Calculated properties

| compound | space group | system | theory | result |
|---|---|---|---|---|
| ordered In0.25Al0.75S | P63mc | - | MS2 | theoretical band gap Eg 1.68 eV |
| CdSnSiO5 | C2/c | under uniaxial strain of -2.4% in the [001] direction | HSE06 | theoretical band gap Eg 4.27 eV |
| Hf3Al2B4 | R32 | under uniaxial strain of -1.6% in the [1-100] direction | r²SCAN+SOC | DOS within ~0.2 eV of EF 0.112 states/eV per atom; elastic strain energy 2.974 meV per atom; uniaxial normal stress (compression negative) -4.855 GPa |
| Co2Fe | C2/c | +1.2% uniaxial strain along [010] | PBEsol+DMFT | largest lasting magnetic moment of any d shell in the paramagnetic regime 1.361 μB; maximum equal-time d-shell moment 2.216 μB; quasiparticle mass enhancement 1/Z 2.253 |